With DFT (r2SCAN), we obtain for antipolar orthorhombic (Pbca) HfO2 with Gd on 12.5% of the cation sites and Nb on 12.5% of the cation sites (stress-free, one quasi-random Hf24Gd4Nb4O64 cell) (remark: not checked against measurements) an energy relative to the polar Pca21 phase of -8.2 meV per formula unit.